Computed values

Within LDA, CdZn2SeTe2 (P2) (+2.4% uniaxial strain along [010]) is found to have a minimum optical phonon frequency ω_min at the Γ point (imaginary modes negative) of 18.77 1/cm. Ge5 Zn3 (R-3m) was studied in MACE-MPA-0 (machine-learned potential) (remark: doubtful: it relaxed to a cell whose proportions differ from the given one's by over 8%), where its minimum optical phonon frequency ω_min at the Γ point (imaginary modes negative) equals -60.48 1/cm. Within r²SCAN, Ga2 Ge1 Mg1 N4 (I-42m) (uniaxial [001] strain of -1.5%, laterally clamped) is found to have a minimum optical phonon frequency ω_min at the Γ point (imaginary modes negative) of 210.0 1/cm. Within PBEsol, C49 ZrSi2 (+3% strain applied along the [100] axis) is found to have a minimum optical phonon frequency ω_min at the Γ point (imaginary modes negative) of 146.0 1/cm. Within PBEsol, MgLu2CoO6 (R-3) is found to have a minimum optical phonon frequency ω_min at the Γ point (imaginary modes negative) of 94.02 1/cm. ordered CdSe0.6Te0.4 (Imm2) (+1.6% equibiaxial strain in (010), other strain components zero) was studied in HSE06, where its minimum optical phonon frequency ω_min at the Γ point (imaginary modes negative) equals 33.42 1/cm. H2 I1 La1 (P-3m1) (+3.6% [11-20]/[0001] shear strain) was studied in LDA, where its minimum optical phonon frequency ω_min at the Γ point (imaginary modes negative) equals 31.96 1/cm. Within PET-OMat-S (machine-learned potential), W2Ru3Pt3 (P-6m2) is found to have a minimum optical phonon frequency ω_min at the Γ point (imaginary modes negative) of 78.77 1/cm. Within r²SCAN, BaLa2Ir (R3m) is found to have a minimum optical phonon frequency ω_min at the Γ point (imaginary modes negative) of 24.25 1/cm. Ba2 Cu1 Pd1 (R3m) was studied in PBEsol, where its minimum optical phonon frequency ω_min at the Γ point (imaginary modes negative) equals 51.85 1/cm. Y3FeNi2 (P4/mmm) was studied in HSE06, where its minimum optical phonon frequency ω_min at the Γ point (imaginary modes negative) equals 61.43 1/cm. F6 In2 Mg1 Zn1 (Fm-3m) was studied in PET-MAD-S 1.6 (machine-learned potential), where its minimum optical phonon frequency ω_min at the Γ point (imaginary modes negative) equals 54.95 1/cm. InAlSb2 (R3m) (+1.6% uniaxial strain along [11-20]) was studied in HSE06, where its minimum optical phonon frequency ω_min at the Γ point (imaginary modes negative) equals 32.64 1/cm. Within MACE-MPA-0 (machine-learned potential), Au1 Mn3 N1 (Pm-3m) (remark: not the ground state) is found to have a minimum optical phonon frequency ω_min at the Γ point (imaginary modes negative) of 127.4 1/cm. Within PBEsol, AuZnIn (F-43m) is found to have a minimum optical phonon frequency ω_min at the Γ point (imaginary modes negative) of 118.2 1/cm and an electron mean free path (EMFP) at 300 K of 12.93 nm. Nb3Fe (Fm-3m) was studied in MACE-MPA-0 (machine-learned potential), where its minimum optical phonon frequency ω_min at the Γ point (imaginary modes negative) equals 189.7 1/cm.